crystal & symmetry & system & functional & ionization energy [eV] \\
\hline
ordered Ga$_{0.5}$Al$_{1.5}$O$_{3}$(0001) surface & R$\bar{3}$ & Ga-terminated, with 3 O beneath, from the bulk band edges & r2SCAN & 6.57 \\
Sr4Ti3IrO12 & P4/m & (110) surface, ending in Sr4O4 over 2 O, from the bulk band edges & r2SCAN & 2.74 \\
BaAu$_{2}$(SO$_{4}$)$_{4}$(100) surface & C2/m & terminated by 2 O, with S$_{2}$O$_{2}$ beneath, from the bulk band edges & r2SCAN & 8.81 \\
KC$_{6}$HO$_{4}$Cl$_{2}$·2H$_{2}$O(10$\bar{1}$) surface & P2$_{1}$/c & H-terminated, with O (out of CO), H (out of CHO$_{2}$), KHO (out of KHOCl), Cl (out of KHOCl), H, CO, CHO$_{2}$, CH$_{2}$OCl, C, C$_{2}$O, C$_{2}$O, C, CH$_{2}$OCl, CO$_{2}$ (out of CHO$_{2}$), C (out of CO) and KHOCl beneath, from the bulk band edges & r2SCAN+rVV10 & 5.90 \\
InSb$_{2}$S$_{4}$Cl(10$\bar{1}$) surface & C2/m & SCl-terminated, with Sb beneath, from the bulk band edges & r2SCAN+rVV10 & 6.02 \\
cubic perovskite CsSrF$_{3}$(210) surface & - & CsF-terminated, with SrF$_{2}$ beneath, from the bulk band edges & HSE06 & 7.89 \\
BaSeO$_{3}$(11$\bar{1}$) surface & P2$_{1}$/m & O-terminated, with SeO beneath, from the bulk band edges & r2SCAN & 6.01 \\
C$_{6}$H$_{12}$ClCuNO$_{5}$(010) surface & Cc & H-terminated, with Cl, O, CuCH$_{2}$, H, OH, N, O, C, C and C$_{2}$H$_{2}$ beneath, from the bulk band edges & HSE06 & 7.83 \\
Mn(OH)Cl(101) surface & Pnma & Cl-terminated, with Cl and H beneath, from the bulk band edges & r2SCAN+U+rVV10 & 6.68 \\
Ca5Te3O14 & Cmce & (110) surface, ending in O over Ca, from the bulk band edges & HSE06 & 5.58 \\
Hf$_{2}$Ru$_{3}$Sb$_{2}$(01$\bar{1}$5) surface & R3m & Hf-terminated, with Ru and Sb beneath, from the bulk band edges & r2SCAN & 3.47 \\
AsSe2 & C2/m & (31-2) surface, ending in Se over Se and Se, from the bulk band edges & HSE06 & 5.12 \\